| compound | symmetry | method | bulk modulus B0 [GPa] |
|---|---|---|---|
| orthorhombic Ta6Mo5Co | Immm, No. 71 | DFT-r2SCAN | 239 |